Calculated properties

Compound & Space group & System & Method & Result \\
\hline
PbS2 & I4/mcm & +3.6% uniaxial strain along [100], other dimensions held & r2SCAN+SOC & calculated E$_{g}$ 0.00 eV \\
SbPO2F6 & P-1 & - & HSE06+D3(BJ) & calculated min. direct gap 7.072 eV; arithmetic mean of the Voigt and Reuss shear moduli 5.69 GPa; aggregate Young's modulus Y (VRH) 14.59 GPa; VRH Poisson's ratio 0.281 \\